1. Mg4Al3In (space group R-3m): DFT-PBE density of states within about 0.4 eV of the Fermi level 0.414 states/eV per atom
2. IrInBi (space group F-43m): DFT (LDA) density of states within about 0.4 eV of the Fermi level 0.469 states/eV per atom
3. CsCl-type LiHg (space group No. 221), $\mathrm{Au_{Hg}}$, 1 in 16: optB88-vdW density of states within about 0.4 eV of the Fermi level 0.321 states/eV per atom
4. InAg$_2$AuO$_2$ (space group No. 11): revPBE density of states within about 0.4 eV of the Fermi level 0.140 states/eV per atom
5. TiSe2, Sc substituting for Ti in a sheet, 8.33% Sc: DFT-PBEsol density of states within about 0.4 eV of the Fermi level 0.262 states/eV per atom
6. Pb$_2$TiVO$_6$ (space group No. 123), $\mathrm{As_{O}}$ (site 1 of 5), 16.7% As: DFT (LDA) density of states within about 0.4 eV of the Fermi level 0.219 states/eV per atom
7. TiVO$_4$ (space group No. 65), neutral vanadium antisite on the Ti site, 24-atom cell: DFT (LDA) (remark: doubtful: the average over energy may be far from the value at the Fermi level itself, and can even change the other way) density of states within about 0.4 eV of the Fermi level 0.475 states/eV per atom, spin polarisation near the Fermi level 75.64 %
8. PtPdSi2 (space group Pmc21), Cu substituting for Pt, 1 in 8: DFT-PBEsol density of states within about 0.4 eV of the Fermi level 0.266 states/eV per atom